We ran r2SCAN+rVV10 on the etch step (*O)2Si(OH)2 + H2O(g) → (*O)Si(OH)3 + *OH (H2O breaking the Si-O back bond, with a neighbouring group of the surface as the proton's relay; once the site has reacted with 1 H2O) on low-cristobalite SiO₂(101) carrying 4.9 single silanol (≡Si–OH) sites per nm² (1.63 nm² supercell) and found that its Si-O distance at the transition state (a bond that the reaction forms) is 1.73 Å, its O-H distance at the transition state (a bond that the reaction forms, shorter of two) is 1.08 Å, its O-H distance at the transition state (a bond that the reaction forms, longer of two) is 1.36 Å, its O-H distance at the transition state (a bond that the reaction breaks, shorter of two) is 1.12 Å, its O-H distance at the transition state (a bond that the reaction breaks, longer of two) is 1.42 Å and its scissile Si–O bond length in the transition structure is 1.88 Å.
We ran r2SCAN+rVV10 on the reaction SiMe3Cl → SiMe3* + Cl* (dissociative adsorption) on bare α-Al2O3(0001) (1.37 nm² cell) and found that its transition-state interatomic distance of the Si–O bond made in the reaction is 2.93 Å, its transition-state interatomic distance of the Cl–Al bond made in the reaction is 2.19 Å, its TS bond length of the Si–Cl bond that is cleaved is 2.82 Å and its lower bound on the imaginary mode frequency at the first-order saddle point is 126 1/cm.
We ran r2SCAN+rVV10 on the etch step (*Ge)(*GeH)(*Si)Si(OH) + H2O(g) + H2O(g) → (*Ge)(*GeH)Si(OH)2 + *SiH + H2O(g) (H2O breaking the Si-Si back bond, with a second H2O as the proton's relay) on Si₀.₅Ge₀.₅(100)(2×1) with two H per dimer (one on each atom) (initial coordination shell of Si: O at 1.66 Å, Si at 2.36 Å, two Ge at 2.41 and 2.47 Å, rupture of the 2.36 Å bond, supercell area 1.22 nm²) (remark: one random arrangement of the alloy) and found that its Si-O distance at the transition state (a bond that the reaction forms) is 1.71 Å, its O-H distance at the transition state (a bond that the reaction forms) is 1.04 Å, its Si-H distance at the transition state (a bond that the reaction forms) is 1.92 Å, its O-H distance at the transition state (a bond that the reaction breaks, shorter of two) is 1.13 Å, its O-H distance at the transition state (a bond that the reaction breaks, longer of two) is 1.44 Å and its TS bond distance of the Si–Si bond cleaved in the reaction is 3.48 Å.
We ran r2SCAN+rVV10 on the etch step (*Si)3SiH + H2O(g) → (*Si)2SiH(OH) + *SiH (H2O breaking the Si-Si back bond) on Si(111), with one H on each top Si atom (1.15 nm² cell) and found that its r(Si-O) at the TS, bond formed is 1.81 Å, its r(Si-H) at the TS, bond formed is 1.83 Å, its O-H separation at the saddle point (bond broken in the reaction) is 1.15 Å, its Si-Si distance at the transition state, a bond that the reaction breaks is 3.07 Å and its lower bound for the TS imaginary mode (magnitude) is 776 1/cm.
We ran r2SCAN+rVV10 on the reaction SiMe3(NMe2) → SiMe3* + NMe2* (dissociative adsorption) on clean β-Ga₂O₃(010) (surface cell area 1.37 nm²) and found that its transition-state interatomic distance of the Si–O bond made in the reaction is 1.79 Å, its transition-state interatomic distance of the N–Ga bond made in the reaction is 1.89 Å, its TS bond length of the Si–N bond that is cleaved is 2.39 Å and its lower bound on the imaginary mode frequency at the first-order saddle point is 124 1/cm.
We ran r2SCAN+rVV10 on the etch step (*N)SiF3 + H2O(g) → *NH + SiF3(OH)(g) (H2O breaking the last Si-N back bond; once the site has reacted with 2 HF; the site also has a dative bond) on β-Si3N4(0001) with 6.0 NH2 and 6.0 NH per nm² (1.50 nm² cell) (remark: the reference surface relaxed to a lower form) and found that its r(Si-O) at the TS, bond formed is 1.93 Å, its r(N-H) at the TS, bond formed is 1.49 Å, its O-H separation at the saddle point (bond broken in the reaction) is 1.10 Å, its Si-N separation at the saddle point (bond broken in the reaction) is 2.04 Å and its lower bound for the TS imaginary mode (magnitude) is 520 1/cm.
When the etch step (*C)3Si(OH) + H2O(g) + H2O(g) → (*C)2Si(OH)2 + *CH + H2O(g) (H2O breaking the Si-C back bond, with a second H2O as the proton's relay) on 4H-SiC(0001), with one OH on each top Si atom (0.98 nm² cell) is calculated with r2SCAN+rVV10 (remark: on the hexagonally stacked one of this polytype's two terraces; the saddle covers only a later part of the step), the Si-O distance at the transition state (a bond that the reaction forms) is 1.70 Å, the O-H distance at the transition state (a bond that the reaction forms) is 0.98 Å, the C-H distance at the transition state (a bond that the reaction forms) is 1.31 Å, the O-H distance at the transition state (a bond that the reaction breaks, shorter of two) is 1.53 Å, the O-H distance at the transition state (a bond that the reaction breaks, longer of two) is 1.71 Å and the scissile Si–C bond length in the transition structure is 1.99 Å.
We ran r2SCAN+rVV10 on the reaction SiMe2(NMe2)2 → SiMe2(NMe2)* + NMe2* (dissociative adsorption) on bare monoclinic HfO₂(-111) (surface cell area 1.31 nm²) (remark: the saddle may be that of another motion) and found that its transition-state interatomic distance of the Si–O bond made in the reaction is 1.81 Å, its transition-state interatomic distance of the N–Hf bond made in the reaction is 2.27 Å, its TS bond length of the Si–N bond that is cleaved is 1.99 Å and its lower bound on the imaginary mode frequency at the first-order saddle point is 57 1/cm.
When the etch step (*Ge)SiH2F + H2O(g) → *GeH + SiH2F(OH)(g) (H2O breaking the last Si-Ge back bond) on Ge(111), with one H on each top Ge atom (1.25 nm² cell) is calculated with r2SCAN+rVV10, the Si-O distance at the transition state (a bond that the reaction forms) is 1.79 Å, the Ge-H distance at the transition state (a bond that the reaction forms) is 2.21 Å, the scissile O–H bond length in the transition structure is 1.02 Å and the scissile Si–Ge bond length in the transition structure is 3.07 Å.
When the reaction APTES → Si(OEt)2(C3H8N)* + OEt* (APTES = (3-aminopropyl)triethoxysilane) on clean (0001) facet of Ru (1.01 nm² surface unit cell) is calculated with r2SCAN+rVV10 (remark: crowded by its periodic images), the dTS(Si–O) of the bond cleaved in the reaction is 2.13 Å and the minimum possible magnitude of the transition state's imaginary frequency is 76 1/cm.